Calculated properties

| Formula | Space group | Method | Magnetization M [μ_B/atom] |
|---|---|---|---|
| Ni₂Al₃ | I4/mmm | r2SCAN meta-GGA | 0.0 |
| CuMg₂GaSe₄ | I4̄ | r2SCAN meta-GGA | 0.0 |
| CrNi14Ga | P4/mmm | r2SCAN meta-GGA | 0.3 |
| SrPt₆B₄ | P3̄m1 | r2SCAN meta-GGA | 0.0 |
| PtSi₁₅C₁₆ | I4̄2m | r2SCAN meta-GGA | 0.0 |
| Ca₂NCl (calcium nitride chloride) | R3̄m | r2SCAN+rVV10 | 0.0 |
| GaAl₃N₄ | Cm | r2SCAN meta-GGA | 0.0 |
| cubic zirconium molybdate | P2₁3 | r2SCAN meta-GGA | 0.0 |
| FeSb₂ (iron diantimonide) | Pnnm | r2SCAN meta-GGA | 0.1 |
| Na₃AgSe₂ | Ibam | r2SCAN meta-GGA | 0.0 |
| In₂TeSe | P6̄m2 | HSE06+D3 | 0.0 |
| Ba₇SnNb₄V₄O₂₄ | C2 | HSE06 hybrid DFT | 0.0 |